Computed values

DFT-PBEsol gives Fe6PtNi (space group No. 225) (+1.5% biaxial strain in the (110) plane) a cell volume per atom of 11.8 A^3/atom.

DFT-PBEsol gives HfZr7 (space group No. 71) (+1.2% biaxial strain in the (100) plane) an electronic DOS in a window of about ±0.2 eV centered on the Fermi energy of 1.108 states/eV per atom, an E_strain of 4.242 meV/atom and a direction-averaged in-plane stress σ_ip (positive for tension) of 2.545 GPa.

DFT-HSE06 gives MgCd2Sc6Ga3 (space group No. 12) an E_f of -0.45 eV atom⁻¹.

LAK predicts that Ca4SbAsBr2 (space group No. 119) has a calculated E_gap of 1.81 eV.

WC gives CuAg3Zn2Si2S8 (space group P1) (-2% uniaxial strain along [010]) a calculated E_gap of 1.43 eV.

DFT-HSE06 predicts that MgNi2Ga (space group No. 221) has an electronic DOS in a window of about ±0.4 eV centered on the Fermi energy of 0.407 states/eV per atom.

PET-OMat-S (machine-learned potential) gives CaNbB4 (space group No. 191) a Hill shear modulus of 165.4 GPa, a modulus of elasticity (Hill average) of 377.8 GPa, a C11 of 456.9 GPa, a C12 of 48.24 GPa, a C13 of 59.17 GPa and a C33 of 346.0 GPa.

MACE-MPA-0 (machine-learned potential) predicts that Ru3RhCo3 (space group No. 160) has a cell volume per atom of 12.9 A^3/atom.

DFT-r2SCAN predicts that Zr4Fe7Ge6 (space group No. 229) has a calculated E_gap of 0.00 eV.

DFT-r2SCAN gives K3AlF6 (space group No. 87) a cell volume per atom of 15.4 A^3/atom.

DFT-PBEsol gives MgHgZnCdS4 (space group No. 8) an E_f of -0.74 eV atom⁻¹.

SCAN predicts that Mg2In2O5 (space group No. 194) (remark: doubtful: it includes the strain energy of another functional's geometry) has an E_f of -2.27 eV atom⁻¹.

DFT-HSE06 predicts that M-fergusonite LuNbO4 (+2% uniaxial strain along [010]) (remark: doubtful) has a m_e* of 1.37 m0.

DFT-r2SCAN gives Cd7SSe4Te2 (space group R-3m) a cell volume per atom of 24.1 A^3/atom.

DFT-HSE06 gives Pb2Si2CGe3 (space group No. 35) an electronic DOS in a window of about ±0.2 eV centered on the Fermi energy of 0.277 states/eV per atom.

MGGAC predicts that CrCoPt2 (space group No. 123) (+4.5% biaxial strain in the (001) plane) (remark: doubtful) has an avg. Fermi velocity v_F of 2.735 10⁵ m/s.